bare (101̄0) face of hexagonal wurtzite ZnO, top Zn atom (originally bonded to 3 O) carrying 2 Cl and 2 NMe3 (the surface has 2 H on its O atoms), 1.34 nm² cell
functional: r²SCAN+rVV10
remark: a state may be metastable
Zn Bader charge: 1.23 e
Q_Bader(ligands, total): -1.14 e
outward movement of the Zn atom: 2.44 Å
minimum Zn-surface bond length: 1.96 Å
remaining surface coordination of the Zn atom, ligands excluded: 1